Simulation summary

the gas-phase electron–SiF2Cl collision process yielding the SiFCl⁺ fragment ion, a neutral F atom and 2 free electrons was studied in r2SCAN-D4//ωB97X-D3(BJ) (remark: not checked against measurements), where its thermochemical threshold at 0 K equals 14.67 eV. Within r²SCAN, an O atom (bonded to 1 In, 1 Ga and 1 Zn; 3.38 Å from the defect) at interstitial H (charge -1; as a hydroxyl; nearest metals Ga at 2.4 Å, Zn at 2.5 Å, Zn at 2.9 Å, Zn at 2.9 Å and Ga at 3.1 Å) in InGaZnO4 (amorphous, quench rate = 3 K/ps) (remark: not checked against measurements; a learned potential made the glass; metals trap two of the electrons, and in HSE06 such forms are almost never as stable as charge +1; without the cell's charged background, about 0.2 eV higher per unit of positive charge; with the core hole its sign may differ) is found to have an initial-state chemical shift of the O 1s binding energy from its mean in the defect-free film of 0.04 eV and a defect-induced initial-state shift in the O 1s binding energy of the same atom of 0.19 eV. The etch step (*Si)2(*SiCl)GeCl + Cl2(g) → (*Si)2GeCl2 + *SiCl2 (Cl2 breaking the Ge-Si dimer bond) on Si0.5Ge0.5(100)(2×1) with one Cl per dimer atom (initial Ge site coordination: 1 Cl at 2.16 Å + 3 Si at 2.40/2.41/2.46 Å, A_cell = 1.22 nm²) was studied in transition-state theory on HSE06-D3(BJ)//r2SCAN+rVV10 (remark: r2SCAN+rVV10 missed its lab check on barriers; a lower path may exist; one random arrangement of the alloy), where its log10 of the rate per vacant site in s⁻¹ for barrier crossing from the gas phase, 1 Torr and 25 °C equals -22.1, its log10 of the rate per vacant site in s⁻¹ for barrier crossing from the gas phase, 1 Torr and 250 °C equals -11.7, its log10 of the rate per vacant site in s⁻¹ for barrier crossing from the gas phase, 1 Torr and 600 °C equals -6.1, its common logarithm of the elementary-step rate constant in s⁻¹ at 25 °C, referenced to the adsorbed state equals -15.4 and its common logarithm of the elementary-step rate constant in s⁻¹ at 250 °C, referenced to the adsorbed state equals -3.9. Within harmonic transition-state theory on rev-vdW-DF2, the reaction ScBr* → Sc* + Br* on Al/Sc-terminated Al3Sc(111) precovered with 12.1 N per nm² (surface cell area 1.16 nm²) (remark: this method missed its lab check on clean surfaces' barriers; the surface itself rearranges; the layer rearranges into a higher form than its reference, and a lower one may exist; the layer rearranges into a lower form than its reference; an adsorbed state may be short-lived; the layer has a lower arrangement that the search missed; the barrier may be too high, as the path starts above the reactants' lowest state; the saddle has no imaginary mode on a rigid slab; may include a further rebuilding of the surface) is found to have a log10 k_b (s⁻¹ per site, unit coverages) at 300 °C of 6.8. the aqueous conversion of [Ni(NO3)2(H2O)4] (octahedral, triplet, ligand bound by 2 O) to [Ni(NO3)2(H2O)3] (octahedral, triplet, ligand bound by 3 O) (balanced by liquid water; ligand, in any protonation state: nitrate) was studied in PBE0-D3(BJ)/SMD//B3LYP-D4 with no outer waters (remark: not checked against measurements), where its ΔG° at 25 °C equals 2.7 kJ/mol. Within r²SCAN, silicon at the Σ19 (116)[1-10] symmetric tilt boundary of body-centered cubic Mo (0.61 nm² per solute atom) (remark: this method missed its lab check) is found to have an E_seg at the most favorable segregation site, relative to a substitutional site in bulk Mo (negative if bound) of -1.62 eV. Within r2SCAN-D4//ωB97X-D3(BJ), gaseous TaClBr⁻ (triplet, anion of: bromochlorotantalum) (remark: the singlet is spin-contaminated, so the true gap is probably about twice this; a ground state's spin is unsure) is found to have a singlet energy relative to the triplet (without ZPE) of -0.09 eV. Within PW6B95-D3(BJ)//ωB97X-D3(BJ), the gas-phase oxidative addition Rh(CH2CHCH2)(CO)2 + H2 → RhH2(CH2CHCH2)(CO)2 (remark: the same calculation in ωB97M-V missed its lab check on activation energies) is found to have an enthalpy of the singlet transition state for step 1 of 2 relative to the separated reactants at 298 K of 43.9 kJ/mol. An O atom (bonded to 2 In, 1 Ga and 1 Zn; 3.05 Å from the defect) at interstitial H (charge -1; as H on metal; nearest metals In at 1.7 Å, Zn at 1.9 Å, Ga at 2.3 Å, Ga at 2.9 Å and In at 3.3 Å) in In-Ga-Zn oxide (amorphous, 1:3:2 metal atomic ratio) was studied in LAK on r2SCAN geometries (remark: such values missed their lab check; a learned potential made the glass; usually not the lowest form at this charge), where its nuclear quadrupole coupling constant C_Q of ¹⁷O equals 4.02 MHz. Within r2SCAN-D4//ωB97X-D3(BJ), gas-phase negative ion formation via e⁻ + LaCl2I → LaCl2 + I⁻ (remark: not checked against measurements) is found to have a thermochemical threshold at 0 K of 0.81 eV. the carbon-depositing step CH3C* → CH3* + C* on mixed nickel/silicon-terminated NiSi(111) was studied in harmonic transition-state theory on rev-vdW-DF2 (remark: this method missed its lab check on barriers; the surface itself rearranges), where its log10 k_b (s⁻¹ per site, unit coverages) at 300 °C equals -6.6. Within r2SCAN+rVV10, anatase TiO2 (100) (bulk I41/amd, free-standing slab, 8 cation layers) (2×1 slab, coverage of 4 HF per 72 Å² on each face) (remark: not checked against measurements) is found to have an effective coordination number (ECoN) of cation layer 1, counted from the surface (average of the two surfaces) of 5.6, an effective coordination number (ECoN) of cation layer 2, counted from the surface (average of the two surfaces) of 5.9, an effective coordination number (ECoN) of cation layer 3, counted from the surface (average of the two surfaces) of 6.0 and an effective coordination number (ECoN) of cation layer 4, counted from the surface (average of the two surfaces) of 6.0. Within r2SCAN + transition-state theory with r2SCAN vibrations, the silicon vacancy on the (001)-oriented surface of C49-structured ZrSi2 with both Si and Zr in the terminating layer (unreconstructed surface) (remark: this method missed its lab check on pure metals' adatoms; this ideal face wouldn't be stable in equilibrium) is found to have a lg D_defect (D in cm²/s, 300 °C, along [100]) of -10.5, a lg(δD) for surface mass transport parallel to [100], δD in cm³/s, T = 100 °C, stoichiometric crystal of -35.2, a lg(δD) for surface mass transport parallel to [100], δD in cm³/s, T = 300 °C, stoichiometric crystal of -26.4 and a lg(δD) for surface mass transport parallel to [100], δD in cm³/s, T = 400 °C, stoichiometric crystal of -23.9. Within B2GP-PLYP-D3(BJ)//ωB97X-D3(BJ), the gas-phase dissociative electron attachment e⁻ + GeF4(thf) → GeF3(thf)⁻ (as loosely held pieces) + F (thf: tetrahydrofuran) (remark: not checked against measurements) is found to have a thermochemical threshold at 0 K of 1.76 eV. the gas-phase dissociation Hf(NMe2)2(OEt) → Hf(NMe2)2 + OEt was studied in B2GP-PLYP-D3(BJ)//ωB97X-D3(BJ) (remark: not checked against measurements; a structure keeps a stray imaginary mode), where its bond cleavage energy at 0 K equals 5.00 eV. the first intermediate in the aqueous cleavage of the In-O bond of In(OH)2(H2O)-OZn(OH)(H2O)2 (a cluster model of an oxide of In, Ga, Zn or Sn, such as IGZO or ITO) by HF with H3O⁺ (3 further explicit waters, etchant at 1 mol/L, its parts already together, a path on which the metal first binds the new group; at this point: with the bond whole and a new group other than water on the metal) was studied in ωB97M-V/SMD//B3LYP-D4, where its WBI of the In–O bond to the leaving group equals 0.36, its IAO atomic charge at the In centre equals 1.61 e, its IAO-derived partial atomic charge on the O being displaced equals -0.98 e and its Wiberg bond index (WBI) for the new In-F bond equals 0.45.